r²SCAN run on Cu6Zn6Al (I4/mmm) finished: line resistivity at 8 nm linewidth and 300 K (square cross-section, r2SCAN) = 13.2 μΩ·cm
r²SCAN run on tetragonal NdB₂C₂ (P4/mbm) finished: line resistivity at 8 nm linewidth and 300 K (square cross-section, r2SCAN) = 34.4 μΩ·cm
r²SCAN run on rhombohedral ZrScN₂ (R-3m) finished: line resistivity at 8 nm linewidth and 300 K (square cross-section, r2SCAN) = 26.1 μΩ·cm
r²SCAN run on tetragonal Co₂YSi₂ (I4/mmm) finished: line resistivity at 8 nm linewidth and 300 K (square cross-section, r2SCAN) = 17.4 μΩ·cm
r²SCAN run on tetragonal PrB₂C₂ (P4/mbm) finished: line resistivity at 8 nm linewidth and 300 K (square cross-section, r2SCAN) = 33.8 μΩ·cm
r²SCAN run on LaNi2CuZn2 (Cmmm) finished: line resistivity at 8 nm linewidth and 300 K (square cross-section, r2SCAN) = 22.1 μΩ·cm
r²SCAN run on tetragonal Ni₂LiP₂ (I4/mmm) finished: line resistivity at 8 nm linewidth and 300 K (square cross-section, r2SCAN) = 34.0 μΩ·cm
r²SCAN run on hexagonal BeTi₃B₅ (P-62m) finished: line resistivity at 8 nm linewidth and 300 K (square cross-section, r2SCAN) = 20.5 μΩ·cm
r²SCAN run on trigonal Mg₈ScN₂ (P-3m1) finished: line resistivity at 8 nm linewidth and 300 K (square cross-section, r2SCAN) = 16.3 μΩ·cm
r²SCAN run on ScV3B8 (P6/mmm) finished: line resistivity at 8 nm linewidth and 300 K (square cross-section, r2SCAN) = 21.9 μΩ·cm
r²SCAN run on tetragonal Sc₆NiN₄ (I4/mmm) finished: line resistivity at 8 nm linewidth and 300 K (square cross-section, r2SCAN) = 26.1 μΩ·cm
r²SCAN run on trigonal Pb₂Ag₅O₆ (P-31m) finished: line resistivity at 8 nm linewidth and 300 K (square cross-section, r2SCAN) = 92.4 μΩ·cm
r²SCAN run on cubic Ti₈N₇ (Fm-3m) finished: line resistivity at 8 nm linewidth and 300 K (square cross-section, r2SCAN) = 58.0 μΩ·cm
r²SCAN run on tetragonal Cu₂KTe₂ (I4/mmm) finished: line resistivity at 8 nm linewidth and 300 K (square cross-section, r2SCAN) = 34.1 μΩ·cm
r²SCAN run on tetragonal AgRh₂HfMg₂ (P4/mmm) finished: line resistivity at 8 nm linewidth and 300 K (square cross-section, r2SCAN) = 13.4 μΩ·cm
r²SCAN run on Tb2BeAl2B7 (Amm2) finished: line resistivity at 8 nm linewidth and 300 K (square cross-section, r2SCAN) = 14.4 μΩ·cm
r²SCAN run on rhombohedral Mg₇Sc₃N₂ (R-3m) finished: line resistivity at 8 nm linewidth and 300 K (square cross-section, r2SCAN) = 21.4 μΩ·cm, weight resistivity due to phonon scattering (T = 300 K) = 33.0 μΩ cm g/cm³
r²SCAN run on hexagonal TiHfB₄ (P6/mmm) finished: line resistivity at 8 nm linewidth and 300 K (square cross-section, r2SCAN) = 26.5 μΩ·cm
r²SCAN run on orthorhombic Zn₂CuSr (Cmcm) finished: line resistivity at 8 nm linewidth and 300 K (square cross-section, r2SCAN) = 20.8 μΩ·cm
r²SCAN run on tetragonal HfSiTe (P4/nmm) finished: line resistivity at 8 nm linewidth and 300 K (square cross-section, r2SCAN) = 30.7 μΩ·cm
r²SCAN run on orthorhombic Nb₂LaB₆ (Immm) finished: line resistivity at 8 nm linewidth and 300 K (square cross-section, r2SCAN) = 34.7 μΩ·cm
r²SCAN run on rhombohedral Al₆Zn₈Cu₃Sr₂ (R-3m) finished: line resistivity at 8 nm linewidth and 300 K (square cross-section, r2SCAN) = 41.4 μΩ·cm
r²SCAN run on tetragonal CoFeThSi₂ (I-4m2) finished: line resistivity at 8 nm linewidth and 300 K (square cross-section, r2SCAN) = 17.2 μΩ·cm
r²SCAN run on tetragonal Co₂HoB₂ (I4/mmm) finished: line resistivity at 8 nm linewidth and 300 K (square cross-section, r2SCAN) = 20.7 μΩ·cm